First-principles data

Within HSE06, orthorhombic LaY5IrSe2 [Amm2] is found to have a mean density of states in a window of roughly ±0.2 eV centred on EF of 0.613 states/eV per atom. Hg2TeS [P4/mmm] was studied in PBEsol, where its mean density of states in a window of roughly ±0.2 eV centred on EF equals 0.467 states/eV per atom and its avg. Fermi velocity vF equals 6.923 10⁵ m/s. Within HSE06, tetragonal BaMgCu [P4/nmm] is found to have a mean density of states in a window of roughly ±0.2 eV centred on EF of 0.616 states/eV per atom. metallic silver (+1.5% (111) biaxial strain) was studied in LAK, where its mean density of states in a window of roughly ±0.2 eV centred on EF equals 0.276 states/eV per atom and its avg. Fermi velocity vF equals 14.45 10⁵ m/s.